Calculated properties

When the (010) surface of Pt6Ni5Si (space group Cmmm) (17.3 Å film) is calculated with r2SCAN+rVV10, the magnetic moment per atom is 0.5 μB per atom.
We ran PBEsol+SOC on Ni4Pt (space group I4/m) and found that its magnetic moment per atom is 0.6 μB per atom.
We ran r2SCAN on the FeLaO3(11-20) surface (space group R-3c) (10.9 Å film) and found that its magnetic moment per atom is 0.8 μB per atom.
When the Co2Fe8Si(100) surface (space group C2/m) (20.6 Å film) is calculated with HSE06, the magnetic moment per atom is 2.4 μB per atom.